Simulation summary

When CdGaAlSSe₃ (space group P1) is calculated with r2SCAN meta-GGA, the lowest optical phonon at the zone centre (negative if imaginary) is 66.18 cm⁻¹.
We ran HSE06 hybrid DFT on YAl (space group Cmcm) (remark: doubtful: it relaxed to a cell whose proportions differ from the given one's by over 8%) and found that its lowest optical phonon at the zone centre (negative if imaginary) is 125.5 cm⁻¹.
We ran MACE-MPA-0 (machine-learned potential) on W₂NbMo₅ (space group C2/m) and found that its lowest optical phonon at the zone centre (negative if imaginary) is 130.5 cm⁻¹.
When MgZrN₂ (space group R3̄m) (at 15 GPa) is calculated with r2SCAN meta-GGA, the lowest optical phonon at the zone centre (negative if imaginary) is 200.8 cm⁻¹, the mean lattice thermal conductivity at 300 K is 29.68 W/(m K), the lattice thermal conductivity across the c axis at 300 K is 33.21 W/(m K), the lattice thermal conductivity along the c axis at 300 K is 22.62 W/(m K) and the mean lattice thermal conductivity at 300 K with a single isotope of each element is 31.55 W/(m K).
We ran DFT (PBEsol) on K2NiF4-type Ca₂SiO₄ (+4.5% shear strain between [001] and [100]) and found that its lowest optical phonon at the zone centre (negative if imaginary) is 191.8 cm⁻¹.
We ran r2SCAN meta-GGA on Ti₃TaIn₂ (space group P4/mmm) (at 2.5 GPa) and found that its lowest optical phonon at the zone centre (negative if imaginary) is 98.36 cm⁻¹.
We ran r2SCAN meta-GGA on In₅Ga₂P₇ (space group R3m) and found that its lowest optical phonon at the zone centre (negative if imaginary) is 33.38 cm⁻¹, its mean lattice thermal conductivity at 300 K is 29.34 W/(m K), its lattice thermal conductivity across the c axis at 300 K is 31.75 W/(m K), its lattice thermal conductivity along the c axis at 300 K is 24.52 W/(m K) and its mean lattice thermal conductivity at 300 K with a single isotope of each element is 29.67 W/(m K).
When Sn3SSe3Te2 (space group P3m1) (on the lattice of Zr3SSe3Te2) is calculated with r²SCAN+D3(BJ), the lowest optical phonon at the zone centre (negative if imaginary) is 18.73 cm⁻¹.
We ran DFT (PBEsol) on TaWCN (space group Pmm2) and found that its lowest optical phonon at the zone centre (negative if imaginary) is 172.7 cm⁻¹.
We ran DFT (PBEsol) on Zr₂Cu₂GeSiAs₂ (space group P4̄m2) and found that its lowest optical phonon at the zone centre (negative if imaginary) is 98.46 cm⁻¹, its resistivity from phonons at 300 K (in the basal plane) is 13.69 μΩ cm, its resistivity from phonons at 300 K (along c) is 45.05 μΩ cm, its electron-phonon coupling constant λ is 0.154 and its electrons' mean free path at 300 K is 19.70 nm.
When Sc₃Sb₂Se (space group Immm) (-1.2% uniaxial strain along [100]) is calculated with PET-OMAD-S (machine-learned potential), the lowest optical phonon at the zone centre (negative if imaginary) is 56.29 cm⁻¹.
We ran optB88-vdW on Ag₂CdI₄ (space group P4̄2m) and found that its lowest optical phonon at the zone centre (negative if imaginary) is 10.10 cm⁻¹.
We ran DFT (PBEsol) on Sr₂Cu₂MgO₂Se₂ (space group I4/mmm) and found that its lowest optical phonon at the zone centre (negative if imaginary) is 40.22 cm⁻¹.
We ran PET-OMat-S (machine-learned potential) on PdCuIn4 (space group I422) and found that its lowest optical phonon at the zone centre (negative if imaginary) is 62.53 cm⁻¹.
We ran DFT (PBEsol) on Al₂GeTe (space group I4̄2d) (+2.25% shear strain between [100] and [001]) and found that its lowest optical phonon at the zone centre (negative if imaginary) is 65.79 cm⁻¹.
When ZrSnO₄ (space group I4̄m2) (+1.6% biaxial strain in the (001) plane) is calculated with PET-OMat-S (machine-learned potential), the lowest optical phonon at the zone centre (negative if imaginary) is 138.3 cm⁻¹, the mean lattice thermal conductivity at 300 K is 15.39 W/(m K), the lattice thermal conductivity across the c axis at 300 K is 18.02 W/(m K), the lattice thermal conductivity along the c axis at 300 K is 10.14 W/(m K) and the mean lattice thermal conductivity at 300 K with a single isotope of each element is 15.63 W/(m K).
When pyrophyllite dehydroxylate (Al₂Si₄O₁₁) (+1.5% uniaxial strain along [010], other dimensions held) is calculated with SevenNet-l3i5+D3(BJ) (machine-learned potential), the lowest optical phonon at the zone centre (negative if imaginary) is 86.35 cm⁻¹.
When MgYSn2 (space group P4/mmm) is calculated with PET-MAD-S 1.6 (machine-learned potential), the lowest optical phonon at the zone centre (negative if imaginary) is 75.07 cm⁻¹.
In experiments on SrMoO4 (scheelite, I41/a), the refractive index is 1.94 (single crystal). When SrMoO₄ (space group R3̄m) is calculated with r2SCAN meta-GGA, the lowest optical phonon at the zone centre (negative if imaginary) is -314.8 cm⁻¹, the mean electronic relative permittivity is 9.495 and the long-wavelength refractive index (mean over directions) is 3.081.
We ran r2SCAN meta-GGA on Ga3AsSb2 (space group Pmm2) and found that its lowest optical phonon at the zone centre (negative if imaginary) is 47.57 cm⁻¹, its mean lattice thermal conductivity at 300 K is 19.87 W/(m K) and its mean lattice thermal conductivity at 300 K with a single isotope of each element is 20.22 W/(m K).
When Pb2Zn2S3Te (space group Pm) (on the lattice of Pb2Cd2S3Te) is calculated with HSE06 hybrid DFT, the lowest optical phonon at the zone centre (negative if imaginary) is 33.63 cm⁻¹.
We ran DFT (PBEsol) on MnFe₂Co (space group R3̄m) (remark: doubtful) and found that its lowest optical phonon at the zone centre (negative if imaginary) is 117.7 cm⁻¹.
We ran r2SCAN meta-GGA on In2Ga3As2Sb3 (space group R3m) (+1% biaxial strain in the (10-10) plane, other dimensions held) and found that its lowest optical phonon at the zone centre (negative if imaginary) is 31.06 cm⁻¹.
We ran DFT (PBEsol) on Ga4Se3S5 (space group P1) (+2.4% biaxial strain in the (001) plane) and found that its lowest optical phonon at the zone centre (negative if imaginary) is 49.21 cm⁻¹.
We ran r2SCAN meta-GGA on RbNa2CuO2 (space group I4/mmm) (on the lattice of CsNa2CuO2) and found that its lowest optical phonon at the zone centre (negative if imaginary) is -27.52 cm⁻¹, its mean electronic relative permittivity is 3.275, its long-wavelength refractive index (mean over directions) is 1.810 and its birefringence (extraordinary less ordinary index) is 0.018.
We ran HSE06 hybrid DFT on BaNi3 (space group R-3m) and found that its lowest optical phonon at the zone centre (negative if imaginary) is -170.7 cm⁻¹.
We ran DFT (PBEsol) on AgCuC₂ (space group C2/m) and found that its lowest optical phonon at the zone centre (negative if imaginary) is 118.5 cm⁻¹.
We ran rev-vdW-DF2 on VPd₂ (space group Immm) and found that its lowest optical phonon at the zone centre (negative if imaginary) is 135.2 cm⁻¹.
When Sr2PbO4 (space group P21/m) is calculated with revPBE0, the lowest optical phonon at the zone centre (negative if imaginary) is -57.48 cm⁻¹.
When KScO₂ (space group P6₃/mmc) is calculated with r2SCAN meta-GGA, the lowest optical phonon at the zone centre (negative if imaginary) is 73.94 cm⁻¹, the mean lattice thermal conductivity at 300 K is 10.56 W/(m K), the lattice thermal conductivity across the c axis at 300 K is 12.09 W/(m K), the lattice thermal conductivity along the c axis at 300 K is 7.518 W/(m K) and the mean lattice thermal conductivity at 300 K with a single isotope of each element is 10.64 W/(m K).
We ran PET-MAD-S 1.6+D3(BJ) (machine-learned potential) on HfZrRh₂P₂ (space group R3m) and found that its lowest optical phonon at the zone centre (negative if imaginary) is 79.23 cm⁻¹.
When YScZn₄ (space group C2/m) (on the lattice of YScAg4) is calculated with PET-OMat-S (machine-learned potential), the lowest optical phonon at the zone centre (negative if imaginary) is -44.43 cm⁻¹.